DFT results

compound & space group & functional & result \\
\hline
monoclinic Ba$_{5}$Sr$_{2}$Ca$_{5}$ & C2/m & r²SCAN & average QTAIM atomic volume of Ba 50.1 Å^3; average QTAIM atomic volume of Sr 41.8 Å^3; average QTAIM atomic volume of Ca 62.6 Å^3 \\
monoclinic RbMg$_{2}$In$_{2}$Cl$_{7}$ & C2/m & r2SCAN+rVV10 & average QTAIM atomic volume of Rb 26.3 Å^3; average QTAIM atomic volume of Mg 5.4 Å^3; average QTAIM atomic volume of In 32.6 Å^3; average QTAIM atomic volume of Cl 30.2 Å^3 \\
MgAu12Al6 & R-3 & r²SCAN & average QTAIM atomic volume of Mg 6.2 Å^3; average QTAIM atomic volume of Au 23.6 Å^3; average QTAIM atomic volume of Al 7.1 Å^3 \\
BaLaMg10 & Pmmm & r²SCAN & average QTAIM atomic volume of Ba 33.0 Å^3; average QTAIM atomic volume of La 31.6 Å^3; average QTAIM atomic volume of Mg 26.8 Å^3 \\
orthorhombic TaV$_{3}$C$_{2}$ & Imma & r²SCAN & average QTAIM atomic volume of Ta 15.2 Å^3; average QTAIM atomic volume of V 10.8 Å^3; average QTAIM atomic volume of C 11.5 Å^3 \\
Zr6Fe2In & Immm & r²SCAN & average QTAIM atomic volume of Zr 19.1 Å^3; average QTAIM atomic volume of Fe 21.5 Å^3; average QTAIM atomic volume of In 29.3 Å^3 \\
rhombohedral Ni$_{3}$S$_{8}$ & R-3 & r²SCAN & average QTAIM atomic volume of Ni 10.1 Å^3; average QTAIM atomic volume of S 18.5 Å^3 \\
monoclinic YCu$_{2}$O$_{4}$ & C2/c & r²SCAN & average QTAIM atomic volume of Y 11.8 Å^3; average QTAIM atomic volume of Cu 9.2 Å^3; average QTAIM atomic volume of O 11.4 Å^3 \\
hexagonal LaNiIn & P-62m & r²SCAN & average QTAIM atomic volume of La 22.8 Å^3; average QTAIM atomic volume of Ni 20.0 Å^3; average QTAIM atomic volume of In 24.2 Å^3 \\
monoclinic La$_{4}$AsPS$_{2}$ & P2/m & r2SCAN+rVV10 & average QTAIM atomic volume of La 22.6 Å^3; average QTAIM atomic volume of As 33.6 Å^3; average QTAIM atomic volume of P 32.0 Å^3; average QTAIM atomic volume of S 29.5 Å^3 \\
SrCoPH & P4/nmm & r²SCAN & average QTAIM atomic volume of Sr 18.0 Å^3; average QTAIM atomic volume of Co 12.2 Å^3; average QTAIM atomic volume of P 21.9 Å^3; average QTAIM atomic volume of H 11.4 Å^3 \\
tetragonal HoCuAs$_{2}$ & P4/nmm & r²SCAN & average QTAIM atomic volume of Ho 15.6 Å^3; average QTAIM atomic volume of Cu 12.8 Å^3; average QTAIM atomic volume of As 22.6 Å^3 \\
Y6SnTe2Se3 & C2/m & r2SCAN+rVV10 & average QTAIM atomic volume of Y 16.7 Å^3; average QTAIM atomic volume of Sn 40.3 Å^3; average QTAIM atomic volume of Te 39.6 Å^3; average QTAIM atomic volume of Se 32.5 Å^3 \\
tetragonal HoB$_{4}$ & P4/mbm & r²SCAN & average QTAIM atomic volume of Ho 14.5 Å^3; average QTAIM atomic volume of B 8.9 Å^3 \\
hexagonal Y$_{5}$Ge$_{3}$ & P6$_{3}$/mcm & r²SCAN & average QTAIM atomic volume of Y 18.5 Å^3; average QTAIM atomic volume of Ge 34.9 Å^3 \\
monoclinic BaLaAuSe$_{3}$ & P2$_{1}$/m & r2SCAN+rVV10 & average QTAIM atomic volume of Ba 27.3 Å^3; average QTAIM atomic volume of La 21.5 Å^3; average QTAIM atomic volume of Au 23.3 Å^3; average QTAIM atomic volume of Se 34.9 Å^3 \\
KGdPo2 & R-3m & r2SCAN+rVV10 & average QTAIM atomic volume of K 22.7 Å^3; average QTAIM atomic volume of Gd 19.9 Å^3; average QTAIM atomic volume of Po 54.4 Å^3 \\
tetragonal NiPdPtAl & I-4m2 & r²SCAN & average QTAIM atomic volume of Ni 10.5 Å^3; average QTAIM atomic volume of Pd 17.0 Å^3; average QTAIM atomic volume of Pt 21.1 Å^3; average QTAIM atomic volume of Al 5.3 Å^3 \\
LaMg11Zn & C2/m & r²SCAN & average QTAIM atomic volume of La 29.7 Å^3; average QTAIM atomic volume of Mg 15.5 Å^3; average QTAIM atomic volume of Zn 60.9 Å^3 \\
tetragonal PdIn$_{6}$ & P4/mmm & r²SCAN & average QTAIM atomic volume of Pd 21.7 Å^3; average QTAIM atomic volume of In 25.0 Å^3 \\
LaYPt & P4/nmm & r²SCAN & average QTAIM atomic volume of La 28.3 Å^3; average QTAIM atomic volume of Y 16.7 Å^3; average QTAIM atomic volume of Pt 38.9 Å^3 \\
tetragonal Y$_{4}$Ru$_{3}$Cu & P4/mmm & r²SCAN & average QTAIM atomic volume of Y 14.8 Å^3; average QTAIM atomic volume of Ru 26.0 Å^3; average QTAIM atomic volume of Cu 20.8 Å^3 \\
orthorhombic Rb$_{2}$PdP$_{2}$ & Cmcm & r2SCAN+rVV10 & average QTAIM atomic volume of Rb 28.7 Å^3; average QTAIM atomic volume of Pd 21.4 Å^3; average QTAIM atomic volume of P 31.0 Å^3 \\
orthorhombic Sr$_{3}$GaSn$_{2}$ & Pnma & r²SCAN & average QTAIM atomic volume of Sr 23.3 Å^3; average QTAIM atomic volume of Ga 31.3 Å^3; average QTAIM atomic volume of Sn 51.6 Å^3 \\